Calculated properties

1. ScAl2GaO6 (R3): SevenNet-0 (machine-learned potential) volume 9.8 Å³ per atom